DFT results

- TaMo3Se8 (Pmm2): rev-vdW-DF2 mean atomic volume 21 A^3/atom
- orthorhombic BaRh3Ge2 (Imma, #74), neutral point defect V_Ge, 36-atom cell, from the pure elements: optB88-vdW (remark: doubtful: it includes the strain energy of another functional's geometry) E_f 1.7 eV
- tetragonal Ag3AuIn8 (P422, #89): PET-OMat-S (machine-learned potential) bulk modulus B0 53 GPa
- orthorhombic MgAg2GeS4 (Pmn21, #31), point defect Sb_Ge, 1 in 4: DFT-LDA (remark: doubtful: it includes the strain energy of another functional's geometry) substitution energy E_sub 1.5 eV
- tetragonal CdZn2SeTe2 (I-4m2, #119), neutral point defect V_Se, 30-atom cell, from the pure elements: HSE (remark: doubtful: it includes the strain energy of another functional's geometry) E_f 3.4 eV
- hexagonal Co3Ni(10-10) surface (P63/mmc, #194), 8.5 Å film: vdW-DF-cx magnetic moment per atom 1.4 μB/atom
- trigonal LaSc2NO2 (P-3m1, #164), neutral point defect C_i, 54-atom cell: r2SCAN+SOC DOS near EF (about ±0.4 eV) 0.214 states/eV per atom
- full-Heusler Ba2AuSb, neutral point defect V_Sb, 32-atom cell: HSE maximum atom-resolved spin moment 0.017 μ_B
- trigonal InAl5As2Sb4 (P3m1, #156), point defect Si_Sb (site 3 of 4), 1 in 12: r2SCAN+SOC (remark: doubtful: it includes the strain energy of another functional's geometry) substitution energy E_sub 1.1 eV
- monoclinic Mg3Cu8In (Cm, #8), neutral point defect V_Mg (next to 12 Cu, 1 In and 3 Mg), 36-atom cell, from the pure elements: GGA-PBEsol E_f 1.8 eV
- monoclinic TaSe3 (P21/m, #11), point defect Au_Ta (site 1 of 2), 1 in 12: HSE (remark: doubtful: it includes the strain energy of another functional's geometry) substitution energy E_sub 5.4 eV
- orthorhombic Ti2TaRu3(010) surface (Cmmm, #65), 13.0 Å film: r²SCAN surface energy σ 2.5 J/m²
- Mg4Cd3Hg3S2Se8 (Pm): r²SCAN effective mass of electrons 0.11 m₀
- MgScNi4 (F-43m), Zn substituting for Ni, 1 in 16: MS0 DOS near EF (about ±0.4 eV) 0.701 states/eV per atom
- tetragonal Pd15PtGe8Si8 (I4mm, #107): r²SCAN unit-cell parameter a 9.742 angstrom, unit-cell edge length c 10.11 angstrom
- orthorhombic ZrCoGa2(010) surface (Cmcm, #63), 9.4 Å film: DFT-LDA DOS near EF (about ±0.2 eV) 0.773 states/eV per atom
- Mn2AlSi (P4/mmm), Ga substituting for Si, 1 in 8: r²SCAN (remark: doubtful: it includes the strain energy of another functional's geometry) substitution energy E_sub 0.6 eV
- PtAu2 (P-3m1): HSE (remark: doubtful: it includes the strain energy of another functional's geometry) formation enthalpy 0.0 eV atom⁻¹
- tetragonal HfCuSi2(100) surface (P4/nmm, #129), 7.3 Å film: r²SCAN average nearest-neighbor distance ⟨dNN⟩ 2.441 angstrom, extent of the slab's atomic coordinates along the surface normal 5.738 angstrom, shortest interatomic distance d_min 2.248 angstrom
- monoclinic CsZnInP2(010) surface (C2/m, #12), 4.2 Å film: PET-OMat-S (machine-learned potential) surface energy σ 0.3 J/m²
- tetragonal HfTi2VN4 (P4mm, #99): OFR2 DOS near EF (about ±0.4 eV) 0.548 states/eV per atom
- Sc6Ga2N (Fm-3m): r2SCAN+rVV10 DOS near EF (about ±0.2 eV) 0.896 states/eV per atom
- rhombohedral CsRb4I5 (R-3m, #166), point defect Tl_Rb (site 2 of 2), 1 in 12: PBEsol+D3(BJ) (remark: doubtful: it includes the strain energy of another functional's geometry) substitution energy E_sub 2.1 eV
- SrBiO2Br (P21/m), (010) surface, 6.4 Å film: HSE (remark: doubtful: the cell's symmetry or starting geometry may have kept it from a lower structure) ionization potential 5.9 eV